DFT results

| formula | symmetry | theory | heat of formation [eV/atom] |
|---|---|---|---|
| GaCrVO4 | Imma, no. 74 | r2SCAN+U | -2.28 |
| magnesium silicon nitride | Pmc21, no. 26 | hybrid DFT (HSE06) | -1.18 |
| H3BOF4 | R3, no. 146 | DFT (PBE) | -2.02 |
| Ba2RuZn3As4 | C2/m, no. 12 | DFT (r2SCAN) | -0.69 |
| Nd2(O2)3 | P6/m, no. 175 | DFT (r2SCAN) | -2.00 |
| RbCr2NS2 | P4/mmm, no. 123 | DFT (r2SCAN) | -0.97 |
| LiPdH | P4/mmm | DFT (PBE) | -0.41 |
| jeppeite (K2Ti6O13) | C2/m | DFT (r2SCAN) | -3.20 |